GGA-PBEsol predicts that A15 Nb₃Au (+1.5% [001] uniaxial strain, lateral dimensions fixed) has a near-Fermi-level density of states (DOS, window half-width ≈ 0.2 eV) of 1.457 states/eV per atom, an elastic strain energy of 3.819 meV/atom and a stress along the uniaxial loading direction (positive for tension) of 5.209 GPa. GGA-PBEsol gives TiAl₆ (C2/m) a near-Fermi-level density of states (DOS, window half-width ≈ 0.2 eV) of 0.688 states/eV per atom, a VRH shear modulus G of 28.53 GPa, a polycrystalline Young's modulus (Hill) of 77.48 GPa, a polycrystalline Poisson's ratio ν (Hill average) of 0.358, an isotropic aggregate VP of 6.484 km/s and a polycrystalline transverse sound velocity of 3.051 km/s. OFR2 gives CsCl-type CoSi (Pm-3m) (+0.5% uniaxial strain along [111]) a near-Fermi-level density of states (DOS, window half-width ≈ 0.2 eV) of 0.784 states/eV per atom, an average Fermi velocity of 2.324 10⁵ m/s, a near-EF spin polarization of -67.14 %, a largest on-site spin moment of 0.701 μB, an elastic strain energy of 0.141 meV/atom and a stress along the uniaxial loading direction (positive for tension) of 1.183 GPa. r²SCAN predicts that MnFeZrGe₂ (I4̄m2) (+2% isotropic strain within the (110) plane) has a near-Fermi-level density of states (DOS, window half-width ≈ 0.2 eV) of 0.471 states/eV per atom, a near-EF spin polarization of 18.26 % and a largest on-site spin moment of 3.117 μB. rev-vdW-DF2 predicts that NbW₂S₆ (Cm) (remark: doubtful: the average over energy may be far from the value at the Fermi level itself, and can even change the other way) has a near-Fermi-level density of states (DOS, window half-width ≈ 0.2 eV) of 0.347 states/eV per atom. GGA-PBEsol gives V₂RhCo (P4/mmm) a near-Fermi-level density of states (DOS, window half-width ≈ 0.2 eV) of 1.145 states/eV per atom, an average Fermi velocity of 3.182 10⁵ m/s, a VRH shear modulus G of 87.18 GPa, a polycrystalline Young's modulus (Hill) of 234.6 GPa, an elastic stiffness coefficient c11 of 412.7 GPa and an elastic stiffness coefficient c12 of 133.2 GPa. r²SCAN gives Y2MnCuSi4 (Amm2) a near-Fermi-level density of states (DOS, window half-width ≈ 0.2 eV) of 0.409 states/eV per atom, a near-EF spin polarization of -30.05 % and a largest on-site spin moment of 2.368 μB. GGA-PBEsol predicts that Cr₄WC₄N (R3̄m) has a near-Fermi-level density of states (DOS, window half-width ≈ 0.2 eV) of 0.799 states/eV per atom, a near-EF spin polarization of 27.97 % and a largest on-site spin moment of 1.377 μB.